{"formula": "tetragonal Mn₂Co₃Au₃", "sg": "P-4m2", "xc": "LDA (VWN)", "calculated energy gap [eV]": 0.00}
{"formula": "CaHfNP", "sg": "R3m", "xc": "PBE", "near-Fermi-level density of states (DOS, window half-width ≈ 0.2 eV) [states/eV per atom]": 0.157, "mean magnitude of the group velocity on the Fermi surface [10⁵ m/s]": 5.520}
{"formula": "trigonal ZrGeSi₂O₈", "sg": "P3", "case": "8 GPa", "xc": "GLLB-SC", "remark": "doubtful", "orientationally averaged effective hole mass (harmonic average) [m_0]": 5.053}
{"formula": "monoclinic HfSiN₂O", "sg": "Cc", "xc": "r²SCAN", "calculated energy gap [eV]": 4.13}